{"formula": "LuSc2ZnN", "sg": "No. 123", "xc": "HISS", "volume per atom [A^3/atom]": 17.9}
{"formula": "In2CoSn", "sg": "No. 216", "xc": "SevenNet-0 (machine-learned potential)", "volume per atom [A^3/atom]": 21.4}
{"formula": "In2AlSe4", "sg": "No. 121", "xc": "DFT-PBEsol", "volume per atom [A^3/atom]": 28.0}
{"formula": "InAlPAs", "sg": "P3m1", "xc": "SCAN+rVV10", "volume per atom [A^3/atom]": 23.9}
{"formula": "BaCa3Ge4O12", "sg": "No. 6", "case": "(100) plane strained biaxially by -1.2%", "xc": "DFT-PBEsol", "volume per atom [A^3/atom]": 10.7}
{"formula": "TaNi2Al5", "sg": "No. 139", "xc": "HISS", "volume per atom [A^3/atom]": 13.6}
{"formula": "RePd5", "sg": "No. 65", "case": "(001) plane strained biaxially by +2.4%", "xc": "DFT-HSE06", "volume per atom [A^3/atom]": 14.9}
{"formula": "Zn4Hg3Se3Te4", "sg": "No. 160", "xc": "DFT-r2SCAN", "volume per atom [A^3/atom]": 28.9}
{"formula": "Pt2Ni3TiAl6", "sg": "No. 38", "xc": "DFT-PBEsol", "volume per atom [A^3/atom]": 13.3}
{"formula": "K2Sb2SSe3", "sg": "P1", "case": "at 2 GPa", "xc": "DFT-PBEsol", "volume per atom [A^3/atom]": 28.1}
{"formula": "ScMnGe", "sg": "I4/mmm", "xc": "DFT-PBEsol", "volume per atom [A^3/atom]": 16.0}
{"formula": "Ge2H7N3O2", "sg": "P-1", "xc": "SevenNet-l3i5+D3(BJ) (machine-learned potential)", "volume per atom [A^3/atom]": 10.4}